{"compound": "Zr₂SeS₃", "space_group": "C2/m", "system": "electron transport", "method": "HSE06 + SOC", "Seebeck coefficient at 300 K (doping 1e+18 per cm³) [μV/K]": -525, "Seebeck coefficient at 300 K (doping 1e+19 per cm³) [μV/K]": -330, "Seebeck coefficient at 300 K (doping 1e+20 per cm³) [μV/K]": -157, "Seebeck coefficient at 300 K (doping 1e+21 per cm³) [μV/K]": -41}
{"compound": "LiBa₂AlS₄", "space_group": "P2₁/m", "system": "free holes", "method": "HSE06 + SOC", "Seebeck coefficient at 300 K (doping 1e+18 per cm³) [μV/K]": 555, "Seebeck coefficient at 300 K (doping 1e+19 per cm³) [μV/K]": 359, "Seebeck coefficient at 300 K (doping 1e+20 per cm³) [μV/K]": 176, "Seebeck coefficient at 300 K (doping 1e+21 per cm³) [μV/K]": 43}
{"compound": "α-calcium borohydride", "space_group": "Fddd", "system": "electron transport", "method": "r2SCAN + SOC", "Seebeck coefficient at 300 K (doping 1e+18 per cm³) [μV/K]": -448, "Seebeck coefficient at 300 K (doping 1e+19 per cm³) [μV/K]": -254, "Seebeck coefficient at 300 K (doping 1e+20 per cm³) [μV/K]": -93, "Seebeck coefficient at 300 K (doping 1e+21 per cm³) [μV/K]": -18}
{"compound": "InGeTe3", "space_group": "P-31m", "system": "electrons", "method": "HSE06 + SOC", "Seebeck coefficient at 300 K (doping 1e+18 per cm³) [μV/K]": -474, "Seebeck coefficient at 300 K (doping 1e+19 per cm³) [μV/K]": -285, "Seebeck coefficient at 300 K (doping 1e+20 per cm³) [μV/K]": -122, "Seebeck coefficient at 300 K (doping 1e+21 per cm³) [μV/K]": -31}